DFT results

DFT (r2SCAN) predicts that Sr6In2Ga in Fmmm has an interband ε2 (0.5 eV) of 49, an interband ε2 (0.75 eV) of 39, an interband ε2 (1 eV) of 25, an interband ε2 (1.25 eV) of 17, an interband ε2 (1.5 eV) of 12 and an interband ε2 (2 eV) of 6.2.
r²SCAN+rVV10 gives tetragonal Ga$_{2}$MgSe$_{4}$ in I$\bar{4}$ a bulk modulus of 40 GPa.
r²SCAN+rVV10 predicts that tetragonal CuKCs$_{4}$O$_{2}$S in P4/mmm has an electrons per atom (filled shells, O 2p) of 5.3, a band centre from the valence band top (filled shells, O 2p) of -2.28 eV, an electrons per atom (filled shells, S 3p) of 5.4 and a band centre from the valence band top (filled shells, S 3p) of -1.50 eV.
DFT (r2SCAN) predicts that monoclinic Ga$_{8}$Pt$_{3}$Sr$_{3}$ in C2/m has a plasma frequency of 3.44 eV, a rms Fermi velocity of 5.46 ×10⁵ m/s, a resistivity times mean free path of 24.4 ×10⁻¹⁶ Ω m², a lowest plasma frequency of 2.26 eV, a highest plasma frequency of 4.57 eV and a resistivity times mean free path along best axis of 14.0 ×10⁻¹⁶ Ω m².
r²SCAN+U gives monoclinic MoAc$_{2}$LiO$_{6}$ in P2$_{1}$/c a site moments (Mo) of 0.52 μB.
r²SCAN+U+rVV10 predicts that monoclinic Mn$_{3}$Cs$_{2}$Br$_{8}$ in C2/m has a net moment of 0.00 μB per atom.
r²SCAN+rVV10 predicts that orthorhombic HgK$_{2}$S$_{2}$ in Pbcm has a shear modulus of 9.8 GPa, a Young's modulus of 25.2 GPa, a Poisson ratio of 0.29, a density of 3.83 g/cm³, a hydrostatic bulk modulus of 18.4 GPa and a universal anisotropy index of 0.56.
r²SCAN+U shifted to the HSE06 gap gives WMoO4 in Cmmm a calculated onset above band gap of 1.09 eV, an onset of direct absorption at 10 per μm of 1.90 eV, a direct absorption at 589 nm of 19 per μm and an efficiency of an ideal solar cell 0.5 μm thick by direct absorption of 1.7 %.
r²SCAN+rVV10 shifted to the HSE06 gap predicts that FrCl5 in C2/m has a refractive index at long wavelengths of 2.02, an electronic permittivity of 4.09, a refractive index at 589 nm of 2.15, a birefringence at long wavelengths of 0.762, a birefringence at 589 nm of 0.976 and a Abbe number of 9.5.
DFT (r2SCAN) predicts that cubic Co$_{4}$Sr$_{3}$Ge$_{4}$ in I$\bar{4}$3m has a net moment of 0.00 μB per atom.
r²SCAN+rVV10 gives C23H24Cl2CoN5O2P in P1 an electron density of states mass of 6.8 m_e, an effective density of conduction states at 300 K of 4.4e+20 per cm³, a distance to the next conduction band of its spin of 0.22 eV, a distance to the conduction bottom of the other spin of 0.35 eV, a hole density of states mass of 11 m_e and an effective density of valence states at 300 K of 9.2e+20 per cm³.
DFT (r2SCAN) gives hexagonal Ga$_{2}$AuAgO$_{4}$ in P$\bar{6}$m2 a shear modulus of 52.6 GPa, a Young's modulus of 143 GPa, a Poisson ratio of 0.36, a density of 8.79 g/cm³, a hydrostatic bulk modulus of 165 GPa and a universal anisotropy index of 4.9.
DFT (r2SCAN) predicts that orthorhombic RhTh in Cmcm has an interband ε2 (3 eV) of 16 and an interband ε2 (5 eV) of 13.
DFT (r2SCAN) predicts that tetragonal Sc$_{4}$Si$_{2}$N in I4/mmm (remark: metallic, and in good metals electrons carry most of the heat) has a bulk over shear modulus of 1.69, a longitudinal sound speed of 7.66 km/s, a transverse sound speed of 4.41 km/s, a mean sound speed of 4.90 km/s, a Debye temperature of 556 K and a minimum lattice thermal conductivity of 1.3 W/(m K).
r²SCAN+rVV10 predicts that monoclinic RhAuTe$_{4}$ in P2/m has a volume of 26.3 Å³ per atom.
DFT (r2SCAN) predicts that Ti3CPN in P-3m1 has a calculated band gap of 0.00 eV.
DFT (r2SCAN) gives NiMnCaP2 in I-4m2 a mean spins with what they induce (Mn) of 3.39 μB.
r²SCAN+rVV10 gives triclinic C$_{9}$H$_{10}$BrNO$_{4}$S in P$\bar{1}$ an energy above hull of 276 meV/atom, a cohesive energy of 4.68 eV/atom and a density of 1.88 g/cm³.
DFT (r2SCAN) gives monoclinic CsPN$_{2}$ in C2/c a mean Bader charge (Cs) of 0.86 e, a mean Bader charge (P) of 3.48 e and a mean Bader charge (N) of -2.17 e.
r²SCAN+rVV10 predicts that monoclinic C$_{10}$H$_{14}$O$_{5}$ in Cc has a calculated band gap of 4.17 eV.
DFT (r2SCAN) predicts that Nb3V2W2 in C2/m has a mean Bader basin volume (Nb) of 16.4 Å³, a mean Bader basin volume (V) of 12.3 Å³ and a mean Bader basin volume (W) of 19.3 Å³.
DFT (r2SCAN) gives monoclinic PtIrLa$_{2}$ in P2$_{1}$/m an interband ε2 (3 eV) of 16 and an interband ε2 (5 eV) of 9.2.
hybrid DFT (HSE06) predicts that rhombohedral Ag$_{2}$GeTeO$_{6}$ in R3 has a calculated band gap of 2.00 eV.
DFT (r2SCAN) predicts that triclinic AuGe$_{12}$Si$_{16}$P$_{3}$ in P1 has an elastic constant (C24) of 6.3 GPa, an elastic constant (C25) of -5.9 GPa, an elastic constant (C26) of -0.3 GPa, an elastic constant (C34) of -4.7 GPa, an elastic constant (C35) of 8.7 GPa and an elastic constant (C36) of 11.3 GPa.
DFT (r2SCAN) gives rhombohedral Zn$_{2}$AuCu$_{2}$Ti$_{2}$ in R$\bar{3}$m a mean Bader basin volume (Ti) of 11.0 Å³, a mean Bader basin volume (Cu) of 14.6 Å³, a mean Bader basin volume (Au) of 21.9 Å³ and a mean Bader basin volume (Zn) of 13.4 Å³.
r²SCAN+U shifted to the HSE06 gap gives BaSrCoF6 in P-31c an onset of direct absorption at 1 per μm of 7.58 eV, a calculated onset above band gap of 2.33 eV, an onset of direct absorption at 10 per μm of 8.10 eV, a direct absorption at 589 nm of 0.00 per μm and an efficiency of an ideal solar cell 0.5 μm thick by direct absorption of 0.0 %.
DFT (r2SCAN) gives TlC3H2Se in P-1 an electron density of states mass of 1.7 m_e, an effective density of conduction states at 300 K of 5.5e+19 per cm³, a distance to the next conduction band of 0.01 eV, a hole mass of 0.92 m_e, a hole density of states mass of 2.1 m_e and an effective density of valence states at 300 K of 7.5e+19 per cm³.
r²SCAN+U predicts that Sr3TiVO7 in I4mm has a largest spin moment within a sphere of 0.76 μB.
r²SCAN+U predicts that Sr2NiRuO6 in Fm-3m has an interband ε2 (3 eV) of 4.0 and an interband ε2 (5 eV) of 3.9.
hybrid DFT (HSE06) predicts that triclinic VTlNa$_{2}$Cl$_{6}$ in P1 has a sizes of the largest moments within atomic spheres (V) of 1.76 μB.
DFT (r2SCAN) predicts that orthorhombic AlGaIrRu in Pmmm has an interband ε2 (3 eV) of 12 and an interband ε2 (5 eV) of 7.2.
DFT (r2SCAN) predicts that monoclinic Ni$_{4}$ZrHf$_{2}$P$_{4}$ in Pm has an interband ε2 (3 eV) of 13 and an interband ε2 (5 eV) of 9.8.